Task: estimate the r2SCAN+rVV10 result for v_O^0 in alpha-Ga2O3 (periodic cell with 40 atoms) (remark: doubtful: the cell, or its vacuum, may be too small for this result).
Answer: calculated widest gap near the Fermi level 2.715 eV and calculated gap between filled and empty levels 2.715 eV
When undoped Ga2O3 (α, corundum, R-3c) is measured, the band gap is 5.1 eV.